DFT results

[RPBE//rev-vdW-DF2] reaction Me-amd* + O* → CH3NC(CH3)NCH2* + OH* on Ru(10-15), Me-amd: N,N'-dimethylacetamidinate: activation barrier from reactants adsorbed at infinite separation = 1.95 eV
[rev-vdW-DF2] the reaction NH3* + F* → NH2* + HF* on Mo(111) (remark: this method missed its lab check; a lower minimum lies just before the saddle): activation barrier from reactants adsorbed at infinite separation = 0.93 eV
[rev-vdW-DF2] the reaction Rh(C2H4)2(Cp)* + O* → Rh(cyclo[CCHCHCHCH])(C2H4)2* + OH* on Rh(111) (remark: this method missed its lab check): activation barrier from reactants adsorbed at infinite separation = 1.17 eV